Computed values

## Cs3AgPo in P63/m
r²SCAN+rVV10 results
formation energy: -0.6 eV/atom

## NiTeSe2 in R-3m
r2SCAN results
formation energy: -0.2 eV/atom